{"formula": "ZrO2", "sg": "#29", "case": "silicon interstitial (Si_i)", "xc": "r2SCAN", "net atomic charge of Si from Bader analysis, defect charge state +4 [e]": 3.32, "net atomic charge of Si from Bader analysis, defect charge state +2 [e]": 2.26, "net atomic charge of Si from Bader analysis, defect charge state 0 [e]": 1.04}